Computed values

At the DFT (r2SCAN) level, cubic RuKO3 in Pm-3m shows a largest atomic moment of 1.22 μB, a magnetisation of 0.00 T and a lead of parallel spins over the best other order of -209 meV per magnetic atom.
At the DFT (r2SCAN) level, orthorhombic MoNpUB6 in Pbam shows a largest atomic moment of 2.39 μB, a magnetisation of 0.00 T, a size of the spin polarisation at Fermi level of 0.0 % and a lead of parallel spins over the best other order of -51 meV per magnetic atom.
At the hybrid DFT (HSE06) level, cubic WPaRb2O6 in Fm-3m shows a largest atomic moment of 0.38 μB and a magnetisation of 0.00 T.
At the r2SCAN+U level, orthorhombic VCoO3 in Pnma shows a largest atomic moment of 2.51 μB, a magnetisation of 0.00 T and a lead of parallel spins over the best other order of -21 meV per magnetic atom.
At the DFT (PBE) level, orthorhombic FeCrScB6 in Pmma shows a largest atomic moment of 1.06 μB, a magnetisation of 0.00 T, a size of the spin polarisation at Fermi level of 0.0 % and a lead of parallel spins over the best other order of -17 meV per magnetic atom.
According to DFT (r2SCAN), tetragonal AgMnBaAs2 in I-4m2 has a largest atomic moment of 4.04 μB, a magnetisation of 0.39 T, a size of the spin polarisation at Fermi level of 99 % and a lead of parallel spins over the best other order of 74.7 meV per magnetic atom.
According to r2SCAN+rVV10, trigonal ZnMn2Na3P3 in P3m1 has a largest atomic moment of 3.90 μB, a magnetisation of 0.00 T, a size of the spin polarisation at Fermi level of 38 % and a lead of parallel spins over the best other order of -374.2 meV per magnetic atom.
According to r2SCAN+rVV10, orthorhombic Ni6MnV in Cmmm has a largest atomic moment of 3.39 μB, a magnetisation of 0.52 T, a size of the spin polarisation at Fermi level of 27 % and a lead of parallel spins over the best other order of 5.6 meV per magnetic atom.